{"compound": "CsMnBiCl6", "space_group": "P312, no. 149", "method": "TASK", "net spin moment [Bohr magnetons per atom]": 0.56}